Calculated properties

formula & system & theory & remark & formation energy (against Ru(s), CH4(g) and H2(g)) [eV] \\
\hline
Ru(cyclo[CH2CHCHCHCHCH]) adsorbed on Ru(0001) precovered with 3.9 CO per nm² & slab cell with a surface area of 1.02 nm² & optB88-vdW//rev-vdW-DF2 & the same calculation in rev-vdW-DF2 missed its lab check on clean surfaces & 5.71 \\